DFT results

amorphous InGaZnO4 of low density (5.53 g/cm³), O atom (bonded to 1 Ga and 2 Zn at 1.83 to 1.91 Å), defect-free, quenched sample 3 by r2SCAN with semicore states (remark: such values missed their lab check; a learned potential made the glass) -> ¹⁷O QCC (C_Q) 4.63 MHz